Simulation summary

Q: What does DD-PBE0 on HSE06 geometries give for the V_As-Zn_Ga complex in zinc-blende GaAs (charge -1, spin 1/2, about Cs symmetry, nucleus: Zn with 3 As at 2.39 to 2.40 Å, part of the defect, 4.12 Å from the atom with the most spin) (remark: this charge is never the stable one; the isotropic part lacks core polarization)?
A: The ⁶⁷Zn isotropic hyperfine interaction A_iso is -0.35 MHz and the ⁶⁷Zn anisotropic hyperfine constant b (A∥ = a + 2b) is 0.06 MHz.

Task: estimate the PBEsol on HSE06 geometries result for W on In's site next to a vacancy of In in InGaZnO4 in P2/m (Ga and Zn ordered in rows, charge -1, spin 1/2, on the In site with 6 O at a mean 2.19 Å and the In site with 6 O at a mean 2.19 Å, about C1 symmetry, nucleus: Zn with 4 O at 1.96 to 2.03 Å, 3.58 Å from the atom with the most spin) (remark: sensitive to the k-mesh; the isotropic part lacks core polarization).
Answer: ⁶⁷Zn isotropic hyperfine interaction A_iso 3.48 MHz and ⁶⁷Zn anisotropic hyperfine constant b (A∥ = a + 2b) 0.33 MHz

Task: estimate the r²SCAN on HSE06 geometries result for the Li_Zn-Ag_Zn complex in zincite (ZnO) (charge -1, spin 1/2, about Cs symmetry, nucleus: Zn with 4 O at 1.94 to 1.99 Å, 3.0 Å from the atom with the most spin, mean of 2 alike) (remark: the isotropic part lacks core polarization).
Answer: ⁶⁷Zn isotropic hyperfine interaction A_iso -4.91 MHz and ⁶⁷Zn anisotropic hyperfine constant b (A∥ = a + 2b) -0.85 MHz